{"formula": "clean cobalt (0001) surface", "case": "reaction [C2H5O]* + Ru(EtCp)2 → EtCp* + [C2H5O]Ru(EtCp) (Ru(EtCp)2 = bis(ethylcyclopentadienyl)ruthenium) at a full inhibitor layer of ethanol (bound by EtOH → C2H5O* + ½ H2; 5.4 per nm²), cell footprint 1.47 nm²", "xc": "r2SCAN+rVV10", "remark": "an inhibitor lifts off the surface, over an unknown barrier; an unconfirmed saddle", "Bader charge of the reacting Co atom at the transition state [e]": 0.03, "Bader charge of the reacting O atom at the transition state [e]": -1.13, "Bader charge of the reacting Ru atom at the transition state [e]": 0.81}